Computed values

1. 3C-SiC (#216), substitutional Ni impurity at the Si site (Ni_Si), 3C polytype, charge +1, spin 1/2, about C3v symmetry, nucleus: Si with 4 C at 1.87 to 1.91 Å, 3.08 Å from the atom with the most spin, mean of 6 alike: PBEsol on HSE06 geometries (remark: the isotropic part lacks core polarization) isotropic part of the ²⁹Si hyperfine tensor -1.00 MHz, ²⁹Si anisotropic HFCC A_aniso (A∥ = A_iso + 2A_aniso) 0.07 MHz
2. Si, substitutional Al dopant next to a substitutional Te dopant (Al_Si–Te_Si), charge 0, spin 1/2, about C3v symmetry, nucleus: Si with 4 Si at 2.35 to 2.36 Å, 3.64 Å from the atom with the most spin, mean of 6 alike: PBEsol on HSE06 geometries (remark: the cell is far too small for this state; the isotropic part lacks core polarization) isotropic part of the ²⁹Si hyperfine tensor -8.80 MHz, ²⁹Si anisotropic HFCC A_aniso (A∥ = A_iso + 2A_aniso) -0.38 MHz